DFT results

formula	symmetry	system	method	remark	result
Cs2SI4	I4/mmm, no. 139	-	GGA-PBEsol	-	mean atomic volume 49 Å³/atom
Ta3Pd2	I4/mmm, no. 139	-1% isotropic strain within the (001) plane	r²SCAN	-	strain perpendicular to the (001) plane 1.312 %
ordered In0.4Al0.6As0.6Sb0.4	R3m, no. 160	-	PET-OMat-S (machine-learned potential)	without LO-TO splitting	highest phonon wavenumber at q = 0 (without LO–TO splitting) 334 cm^-1
NbNi2Cu	I4/mmm	-	MACE-MPA-0 (machine-learned potential)	-	lowest zone-centre optic mode frequency (negative when imaginary) 179.1 cm^-1